Computed values

Rb2CuV2O4(PO4)2 [P21/c, monoclinic] by r2SCAN+U => depth of the other spin channel's band edge below the valence band maximum 0.03 eV, fully spin-polarised energy range at the bottom of the conduction band 0.85 eV
NdMnO3 [Pnma] by r2SCAN+U => depth of the other spin channel's band edge below the valence band maximum 1.80 eV, fully spin-polarised energy range at the bottom of the conduction band 2.07 eV
NiMn4O8 [C2/m, monoclinic] by r2SCAN+U => depth of the other spin channel's band edge below the valence band maximum 0.67 eV, fully spin-polarised energy range at the bottom of the conduction band 0.76 eV
Mn5Cr(PO4)6 [P1, triclinic] by r2SCAN+U => depth of the other spin channel's band edge below the valence band maximum 0.23 eV, fully spin-polarised energy range at the bottom of the conduction band 0.25 eV
Eu8(CN)(CN2)3I9 [P3m1, trigonal] by r2SCAN+rVV10 => depth of the other spin channel's band edge below the valence band maximum 2.83 eV, fully spin-polarised energy range at the bottom of the conduction band 0.32 eV
RbYVCl6 [P-31c] by r2SCAN+U+rVV10 => depth of the other spin channel's band edge below the valence band maximum 2.44 eV, fully spin-polarised energy range at the bottom of the conduction band 0.01 eV
CaMn2(P2O7)2 [P1] by r2SCAN+U => depth of the other spin channel's band edge below the valence band maximum 0.24 eV, fully spin-polarised energy range at the bottom of the conduction band 2.33 eV
CaMo2O4 [Cm] by r2SCAN+U => depth of the other spin channel's band edge below the valence band maximum 0.19 eV, fully spin-polarised energy range at the bottom of the conduction band 0.33 eV
cordylite (NaBaCe2(CO3)4F) by r2SCAN+U => depth of the other spin channel's band edge below the valence band maximum 1.75 eV, fully spin-polarised energy range at the bottom of the conduction band 0.89 eV
Cs3MnF6 [I4/mmm] by r2SCAN+U => depth of the other spin channel's band edge below the valence band maximum 2.36 eV, fully spin-polarised energy range at the bottom of the conduction band 2.01 eV
Cs3LaF7 [Cm] by r2SCAN => depth of the other spin channel's band edge below the valence band maximum 0.01 eV, fully spin-polarised energy range at the bottom of the conduction band 5.71 eV
TiTa3(PO4)6 [P1, triclinic] by r2SCAN+U => depth of the other spin channel's band edge below the valence band maximum 3.09 eV, fully spin-polarised energy range at the bottom of the conduction band 0.01 eV